{"compound": "thermal atomic layer deposition of NiSi on the Ni/Si-terminated NiSi(010) surface (axes b < a < c) using NiCl2 followed by SiH2Cl2", "system": "doses: 10 Pa for 2 s then 100 Pa for 10 s, with 5 s purges", "method": "a mean-field microkinetic model on rev-vdW-DF2 (worse than guessing on published processes)", "remark": "this model missed its lab check; growth may be false or begin too cold, as the functionals may put it too far downhill; growth from the precursor alone may be false; some by-products' volatility is assumed; saturation is unsure, as dense layers rebuild the surface; self-limited growth; the amount may depend on the film's assumed reach; growth may be false, as a reactant would probably just condense", "net growth per cycle (GPC) of Ni at 100 °C [atoms/nm²]": 14, "net growth per cycle (GPC) of Si at 100 °C [atoms/nm²]": 14, "net growth per cycle (GPC) of Ni at 200 °C [atoms/nm²]": 16, "net growth per cycle (GPC) of Si at 200 °C [atoms/nm²]": 17}